Compound  Space group  System  Theory  Density of states within about 0.4 eV of the Fermi level [states/eV per atom]
A15 Ta3Au  Pm-3n  Nb substituting for Au, 6.25% Nb  r²SCAN+D3(BJ)-ATM  1.002